Computed values

1. BNi3Pt in Pm-3m: r2SCAN magnetization M 0.2 μB per atom
2. Al2Pt3 in Pnma: PBE volume 15 Å³/atom
3. AsBr5K2 in I4mm: HSEsol volume 34 Å³/atom
4. Mn2NaNiO6 in Cm: PBE volume 12 Å³/atom